Computed values

Q: What does LDA give for monoclinic BrCa₂N₂ (No. 15) ((010) in-plane biaxial strain of -0.5%) (remark: doubtful: the average over energy may be far from the value at the Fermi level itself, and can even change the other way)?
A: The N(E) within ~0.2 eV of EF is 0.421 states/eV per atom.

Task: estimate the SOGGA result for hexagonal BOs₆Si₂ (No. 189).
Answer: ΔEf -0.01 eV/atom

Task: estimate the MACE-MPA-0 (machine-learned potential) result for hexagonal AuLaPb (No. 186) (+0.75% [11̄00]/[0001] shear strain).
Answer: minimum optical phonon frequency ω_min at the Γ point (imaginary modes negative) 47.82 1/cm

Task: estimate the PBEsol result for rhombohedral AlGa₃PSb₃ (No. 160) ((0001) in-plane biaxial strain of +0.5%).
Answer: average volume per atom 26.8 Å^3/atom